Computed values

r2SCAN run on CdZnO2 (#156) finished: isochoric specific heat at 298 K = 0.395 J/(g K)
r2SCAN run on green phase BaDy2CuO5 finished: isochoric specific heat at 298 K = 0.311 J/(g K)
r2SCAN+rVV10 run on Rb2PbThSe4 (#10) finished: isochoric specific heat at 298 K = 0.211 J/(g K)
r2SCAN run on CuAu-ordered GaAlN2 (P-4m2) finished: isochoric specific heat at 298 K = 0.518 J/(g K)
r2SCAN+rVV10 run on GaGeAsSe (#156) finished: isochoric specific heat at 298 K = 0.314 J/(g K)
r2SCAN run on KCuO2 (#63) finished: isochoric specific heat at 298 K = 0.586 J/(g K)
r2SCAN+rVV10 run on BaYCuSe3 (#63) finished: isochoric specific heat at 298 K = 0.274 J/(g K)
r2SCAN run on EuGa2As2O7 (R32) finished: isochoric specific heat at 298 K = 0.416 J/(g K)
r2SCAN run on CaZn2F6 (#162) finished: isochoric specific heat at 298 K = 0.685 J/(g K)
r2SCAN run on ZnBe3Te4 (#215) finished: isochoric specific heat at 298 K = 0.288 J/(g K)
r2SCAN+U run on Ca5FeO6 (#12) finished: isochoric specific heat at 298 K = 0.712 J/(g K)
r2SCAN run on Sr2ZnO3 (#62) finished: isochoric specific heat at 298 K = 0.447 J/(g K)
r2SCAN+U run on V3O2F5 (#71) finished: isochoric specific heat at 298 K = 0.696 J/(g K)
r2SCAN run on Na2TiO3 (C2/c) finished: isochoric specific heat at 298 K = 0.825 J/(g K)
r2SCAN run on Cu2MgSiSe3S (#8) finished: isochoric specific heat at 298 K = 0.405 J/(g K)
r2SCAN run on Na3Sn2ClF6 (#167) finished: isochoric specific heat at 298 K = 0.592 J/(g K)